DFT results

Within r²SCAN, Ir substituting for Co (site 2 of 3) in LuCo3 (space group C2/m) (1 in 27) is found to have a D(E) averaged from about 0.4 eV below to about 0.4 eV above EF of 0.817 states/eV per atom, a spin polarisation of the electronic states near the Fermi level of -56.37 %, a total magnetic moment per cell of 37.12 μ_B and a largest local spin magnetic moment μ_spin of 1.848 μ_B.